Simulation summary

TiBe [Pm-3m, No. 221], structure optimized with r2SCAN by PBEsol → mean Fermi velocity v<sub>F</sub> 3.43 ×10⁵ m/s
PdHg [P213], r2SCAN structure by HSE06 → mean Fermi velocity v<sub>F</sub> 8.42 ×10⁵ m/s
WC-type TaN, structure optimized with r2SCAN by PBEsol (remark: its Fermi surface is small, so slight doping could change this greatly) → mean Fermi velocity v<sub>F</sub> 4.30 ×10⁵ m/s
NiPdAs [P-62m], r2SCAN structure by PBEsol → mean Fermi velocity v<sub>F</sub> 3.91 ×10⁵ m/s
rock-salt ScS [Fm-3m, No. 225], structure optimized with r2SCAN by PBEsol → mean Fermi velocity v<sub>F</sub> 7.67 ×10⁵ m/s
Ca<sub>5</sub>Ag<sub>3</sub> [I4/mcm, No. 140], structure optimized with r2SCAN by LAK → mean Fermi velocity v<sub>F</sub> 4.67 ×10⁵ m/s
Zr<sub>5</sub>Sb<sub>3</sub>S [P6<sub>3</sub>/mcm, No. 193], structure optimized with r2SCAN by r2SCAN + spin-orbit coupling → mean Fermi velocity v<sub>F</sub> 3.80 ×10⁵ m/s
Ti<sub>2</sub>TlC MAX phase, structure optimized with r2SCAN by PBEsol → mean Fermi velocity v<sub>F</sub> 5.10 ×10⁵ m/s